First-principles data

Q: What does r²SCAN give for PdCu3Ga8 [Pm-3m]?
A: The reflectance dip wavelength is 610 nm and the reflectivity at the bottom of the spectral dip is 61 %.

Q: What does r²SCAN+rVV10 give for BaSr2LaSe4 [P2/m]?
A: The reflectance dip wavelength is 720 nm and the reflectivity at the bottom of the spectral dip is 5 %.

Task: estimate the r²SCAN result for Cu2GeSe4 [I-42m].
Answer: reflectance dip wavelength 660 nm and reflectivity at the bottom of the spectral dip 8 %

Q: What does r²SCAN+rVV10 give for AgSn2SbTe4 [P2/m]?
A: The reflectance dip wavelength is 540 nm and the reflectivity at the bottom of the spectral dip is 60 %.

Task: estimate the r²SCAN result for MgHfZnSn [Pmmm].
Answer: reflectance dip wavelength 720 nm and reflectivity at the bottom of the spectral dip 50 %

Task: estimate the r²SCAN result for Ru2AlSi [P4/mmm].
Answer: reflectance dip wavelength 680 nm and reflectivity at the bottom of the spectral dip 17 %

Q: What does r²SCAN give for Ca8Au3As2 [Cmmm]?
A: The reflectance dip wavelength is 480 nm and the reflectivity at the bottom of the spectral dip is 24 %.

Task: estimate the r²SCAN result for SrPtAl [Pnma].
Answer: reflectance dip wavelength 600 nm and reflectivity at the bottom of the spectral dip 49 %

Q: What does r²SCAN give for NaInGe [F-43m]?
A: The reflectance dip wavelength is 560 nm and the reflectivity at the bottom of the spectral dip is 40 %.

Task: estimate the r²SCAN result for Sr3TcN3 [R-3].
Answer: reflectance dip wavelength 570 nm and reflectivity at the bottom of the spectral dip 19 %

Task: estimate the r²SCAN result for ScCu5Zn2 [P4/mmm].
Answer: reflectance dip wavelength 520 nm and reflectivity at the bottom of the spectral dip 42 %

Q: What does r²SCAN give for La2Ni4SnSb3 [P-4m2]?
A: The reflectance dip wavelength is 440 nm and the reflectivity at the bottom of the spectral dip is 39 %.

Task: estimate the r²SCAN result for Cs4Au3 [I-43d].
Answer: reflectance dip wavelength 650 nm and reflectivity at the bottom of the spectral dip 2 %

Task: estimate the r²SCAN result for CaMg2AgAu4 [R-3m].
Answer: reflectance dip wavelength 700 nm and reflectivity at the bottom of the spectral dip 73 %

Task: estimate the r²SCAN result for ZrPtZn11 [C2/m].
Answer: reflectance dip wavelength 480 nm and reflectivity at the bottom of the spectral dip 50 %

Q: What does r²SCAN give for Ba2Ag4GaSn3 [P-4m2]?
A: The reflectance dip wavelength is 490 nm and the reflectivity at the bottom of the spectral dip is 36 %.

Task: estimate the r²SCAN result for NbRhIrCu [F-43m].
Answer: reflectance dip wavelength 700 nm and reflectivity at the bottom of the spectral dip 52 %

Task: estimate the r²SCAN result for NiIn3 [Cmcm].
Answer: reflectance dip wavelength 480 nm and reflectivity at the bottom of the spectral dip 65 %

Task: estimate the r²SCAN result for Zr2Co21B6 [Fm-3m].
Answer: reflectance dip wavelength 420 nm and reflectivity at the bottom of the spectral dip 50 %

Q: What does r²SCAN give for Fe2WAl [Fm-3m]?
A: The reflectance dip wavelength is 510 nm and the reflectivity at the bottom of the spectral dip is 52 %.

Q: What does r²SCAN give for YPtZn11 [C2/m]?
A: The reflectance dip wavelength is 480 nm and the reflectivity at the bottom of the spectral dip is 55 %.

Task: estimate the r²SCAN+rVV10 result for Ca2GaGeAs [P21/m].
Answer: reflectance dip wavelength 540 nm and reflectivity at the bottom of the spectral dip 38 %

Q: What does r²SCAN give for Nb2Pd9Au [P4/mmm]?
A: The reflectance dip wavelength is 480 nm and the reflectivity at the bottom of the spectral dip is 59 %.

Task: estimate the r²SCAN result for ordered Y2Mg0.5Zn0.5Ru [R-3m].
Answer: reflectance dip wavelength 420 nm and reflectivity at the bottom of the spectral dip 43 %